DFT results

cubic BAs (F-43m), interstitial Fe, neutral, 2 unpaired electrons | r²SCAN | interatomic separation r(Fe-B) for the 4 B atoms closest to Fe: 2.11 Å | longitudinal force constant ΦL(Fe–B) for the 4 B atoms nearest to Fe: 3.7 eV/Å² | interatomic separation r(Fe-As) for the 6 As atoms closest to Fe: 2.48 Å | longitudinal force constant ΦL(Fe–As) for the 6 As atoms nearest to Fe: 4.4 eV/Å²